compound  case  functional  remark  stable charge across the gap of Si0.75Ge0.25 [e]
an O vacancy near the interface of SiO2 on Si0.75Ge0.25(001) strained to Si  2.7 Å into the amorphous SiO2 from interface 1, at a site bonded to 2 Si  HISS  one site in one model; shallow levels aren't counted  0.00